| Formula | System | Theory | Electronic DOS in a window of about ±0.2 eV centered on the Fermi energy [states/eV per atom] |
|---|---|---|---|
| Cl2Cu | 2D form | r²SCAN | 1.006 |